DFT results

| crystal | symmetry | system | functional | remark | mean electron effective mass [electron masses] |
|---|---|---|---|---|---|
| SnGe3O8 | Cmmm, No. 65 | uniaxially strained by +1.2% along [010] | PBE+D3 | - | 0.21 |
| Sn5MgO6 | P4mm, No. 99 | under biaxial strain of -1.5% in the (001) plane | r2SCAN+rVV10 | doubtful: the gap is so narrow that the bands may be inverted | 0.37 |
| NaCs2SbCl6 double perovskite | - | - | optB88-vdW | - | 0.58 |
| M'-YTaO4 | P2/c | at 7.5 GPa | GGA-PBE | doubtful | 1.72 |
| Ti2ZnMgO6 | R3, No. 146 | under biaxial strain of -0.5% in the (0001) plane | WC | doubtful | 3.23 |
| Al5Sb4Bi | R3m, No. 160 | - | LDA | - | 0.32 |
| InAlN2 | R-3m, No. 166 | - | GGA-PBE | - | 0.16 |
| ZnSiO3 | Cm, No. 8 | - | PBE+D3 | - | 0.32 |